Within revPBE, a neutral Mg vacancy in MgCdZn2O4 (P3m1) (32-atom cell, from the pure elements) (remark: doubtful: it includes the strain energy of another functional's geometry) is found to have a formation energy of 8.09 eV. the ordered Hf0.5Ti0.5O2 (100) surface (P2_1) (4.9 Å slab) was studied in PBE+U (remark: doubtful: it includes the strain energy of another functional's geometry), where its γ_surf equals 1.23 J/m^2. the CoFe (11-20) surface (P-6m2) (7.5 Å slab) was studied in GGA-PBE, where its net magnetization equals 2.29 μB per atom. The point defect Si_{Hf}^{×} in Hf3Si3N8 (R3) (supercell size: 28 atoms) was studied in GGA-PBEsol, where its average displacement of first-nearest-neighbor atoms away from the defect site equals -0.219 Å and its maximum host-atom displacement equals 0.360 Å. Within r²SCAN, the Ta2O5 (010) surface (Cmmm) (6.5 Å slab) is found to have an electron affinity of 3.50 eV. Experimentally, Ta2O5 (phase not stated) has an electron affinity of 3.3 eV. Within PBEsol+D3, the point defect Vac_{P}^{×} (next to 4 In) in ordered In0.75Ga0.25P (P-4m2) ((001) biaxial strain ε = +1.6% (indexed on the ordered crystal's axes), 32 atoms per cell, elemental reference states) (remark: doubtful: it includes the strain energy of another functional's geometry) is found to have a formation energy of 2.72 eV. Within DFT-LDA, a (10-10)-oriented film of ordered W0.5Mo0.5Ge (with a thickness of about 8 Å) is found to have a work function of 4.68 eV. Within HSE03, BaSrTi2O6 (Cm) is found to have a calculated width of the largest electronic gap close to EF of 3.365 eV and a calculated electronic gap between occupied and empty levels of 3.365 eV. In the lab, Ba0.5Sr0.5TiO3 (alloy, Pm-3m) shows an optical gap of 3.96 eV (film). TaNbC (P3m1) was studied in GGA-PBEsol, where its formation energy equals -0.61 eV per atom. PtAuSnGe7 (P1) was studied in PET-OMat-S (machine-learned potential), where its atomic volume equals 19.9 Å^3/atom. Within revPBE, the TiSiGe (001) surface (P2/c) (6.3 Å slab) is found to have a work function of 4.44 eV. The point defect Vac_{Mg}^{×} (6-fold site) in Li2Mg3As2Se (P4/mmm) (supercell size: 32 atoms) was studied in GGA-PBEsol, where its density of electronic states g(E) within roughly 0.4 eV on either side of the Fermi level equals 0.356 states/eV per atom. BaSrZr2O6 (I-42m) was studied in MACE-MPA-0+D3(BJ) (machine-learned potential), where its atomic volume equals 14.6 Å^3/atom. Within PET-OMat-S (machine-learned potential), the point defect Zn_{In} in CuAu-I Al0.5In0.5As (1/8 substitution) is found to have a ΔE_sub of 0.23 eV. The point defect As_{S} (next to 3 Ta) in TaMoS4 (P-6m2) (with 25% arsenic) was studied in optB88-vdW (remark: doubtful), where its density of electronic states g(E) within roughly 0.4 eV on either side of the Fermi level equals 0.302 states/eV per atom. Within AM05, the point defect Vac_{O}^{×} (site 1 of 4) in Re3MoO12 (P4/mmm) (supercell size: 32 atoms) is found to have a density of electronic states g(E) within roughly 0.4 eV on either side of the Fermi level of 0.274 states/eV per atom. NbCrAlC (P63mc) was studied in r²SCAN, where its density of electronic states g(E) within roughly 0.4 eV on either side of the Fermi level equals 0.558 states/eV per atom. GaAl2InO6 (R3) was studied in GGA-PBEsol, where its static dielectric constant equals 13.0. Cd substituting for In in InTe (P63/mmc) (1 in 16) was studied in DFT-LDA (remark: doubtful), where its total magnetization of the cell equals 0.222 Bohr magnetons and its maximum spin magnetic moment on a single atom equals 0.017 Bohr magnetons. The point defect N_{O} (site 2 of 4) in ordered Hf0.5Zr0.5O2 (P2_1) (with 12.5% nitrogen) was studied in GGA-PBEsol, where its total magnetization of the cell equals 1 Bohr magnetons. A freestanding sheet of 1T-HfSe2 (thickness of 2 layers) was studied in GGA-PBE, where its ionization potential (IP) equals 5.46 eV. Within PBE+D3(BJ), the (11-20) surface of Cd2AsCl (R3m) (4.4 Å film) is found to have a calculated VBM–CBM gap of 1.97 eV. ScGa2Al3N6 (Cm) was studied in GGA-PBEsol, where its a-axis length equals 11.65 Å, its b-axis lattice constant equals 3.195 Å and its c equals 7.540 Å. the Cd3MgZn2O6 (10-10) surface (P31m) (5.1 Å slab) was studied in GGA-PBEsol, where its electron affinity equals 4.55 eV.